(-111) facet of monoclinic HfO2 hydroxylated to 2.3 terminal and 2.3 bridging OH sites per nm², band of the bend of OH bonded to two Hf (the 4th highest in wavenumber of 6 such; one mode per cell) at the reacting site after the step O-H* + TaCl5 → O-TaCl4* + HCl, in-plane cell area of 1.3 nm² | DFT-PBEsol (remark: not checked against measurements; the product may have lower forms; rough, from few k-points) | infrared intensity per cell, sum of the two in-plane polarizations 140 km/mol